Computed values

r2SCAN+rVV10 run on bare W(110), reaction WOCl4 → WOCl3* + Cl* at a full inhibitor layer of butanethiol (bound by BuSH → C4H9S* + ½ H2; 6.1 per nm²), less one molecule per cell,, 1.48 nm² cell (remark: not checked against measurements; a lower path may exist; its electronic state is in doubt; the inhibitors move aside, over an unknown barrier; the reference layer relaxed to a lower form; the top may be a constrained point on the way into the layer) finished: ΔE‡ relative to the separated reactants = -1.42 eV
r2SCAN+rVV10 run on amorphous HfO2 with 6.7 OH per nm², carrying the product of O-H* + Ru(EtCp)(dmpd) → O-Ru(EtCp)* + Hdmpd, reaction Ru(EtCp)* + H2 → RuH(EtCp)* + H* (with that H on an atom that held the fragment), 1.19 nm² cell (remark: not checked against measurements; an approximate top, which may be no true saddle; one patch of a glass that a learned potential made; the reference surface relaxed to a lower form) finished: ΔE‡ relative to the separated reactants = 0.41 eV
optB88-vdW//r2SCAN+rVV10 run on clean Cu(111) surface, reaction HfCl4 → HfCl3* + Cl* at a full inhibitor layer of imidazole (bound by imidazole → C3H3N2* + ½ H2; 6.1 per nm²), less one molecule per cell,, 1.48 nm² cell (remark: not checked against measurements) finished: ΔE‡ relative to the separated reactants = 0.57 eV, surface reaction barrier starting from the adsorbed state = 1.50 eV, inhibitor-induced shift in transition-state energy (inhibited minus uninhibited surface, each at its best site) = 1.27 eV, ΔE_rxn (separated reactants → adsorbed products) = 0.49 eV
r2SCAN+rVV10 run on bare TiN(100), reaction [C4H9S]* + WF6 → F* + [C4H9S]WF5 at a full inhibitor layer of butanethiol (bound by BuSH → C4H9S* + ½ H2; 5.6 per nm²), less one molecule per cell,, 1.78 nm² cell (remark: not checked against measurements; the reference layer relaxed to a lower form; the top may be a constrained point on the way into the layer) finished: ΔE‡ relative to the separated reactants = 0.03 eV
optB88-vdW//r2SCAN+rVV10 run on clean Ru(0001) surface, reaction Ru(EtCp)2 → C14H17Ru* + H* (by C-H scission; Ru(EtCp)2 = bis(ethylcyclopentadienyl)ruthenium) at a full inhibitor layer of p-toluidine (bound by toluidine → C7H8N* + ½ H2; 1.9 per nm²), 1.57 nm² cell (remark: not checked against measurements) finished: ΔE‡ relative to the separated reactants = 0.94 eV, surface reaction barrier starting from the adsorbed state = 1.97 eV, inhibitor-induced shift in transition-state energy (inhibited minus uninhibited surface, each at its best site) = 2.62 eV, ΔE_rxn (separated reactants → adsorbed products) = 0.40 eV
optB88-vdW//r2SCAN+rVV10 run on amorphous Al₂O₃ with 7.2×10¹⁴ OH/cm², reaction O-[C10H23Si]* + MoO2Cl2 → O-MoOCl2(O[C10H23Si])* at a full inhibitor layer of (dimethylamino)dimethyl(octyl)silane (bound by SiMe2(nOct)(NMe2) + H* → SiC10H23* + C2H7N; 2.7 per nm²), less one molecule per cell,, 1.11 nm² cell (remark: not checked against measurements; one patch of a glass that a learned potential made; the slab has a lower form) finished: ΔE‡ relative to the separated reactants = 0.37 eV, surface reaction barrier starting from the adsorbed state = 1.04 eV, ΔE_rxn (separated reactants → adsorbed products) = -0.91 eV
HSE06-D3(BJ)//r2SCAN+rVV10 run on amorphous SiO₂ with 4.1×10¹⁴ OH/cm², reaction O-[C3H9Si]* + TiI4 → O-TiI3* + [C3H9Si]I at a full inhibitor layer of (dimethylamino)trimethylsilane (bound by SiMe3(NMe2) + H* → SiC3H9* + C2H7N; 2.8 per nm²), less one molecule per cell,, 1.45 nm² cell (remark: not checked against measurements; one patch of a glass that a learned potential made; the slab has a lower form) finished: ΔE‡ relative to the separated reactants = 1.30 eV, surface reaction barrier starting from the adsorbed state = 2.12 eV, ΔE_rxn (separated reactants → adsorbed products) = -0.46 eV, net reaction energy with reactants and products at infinite separation = -0.24 eV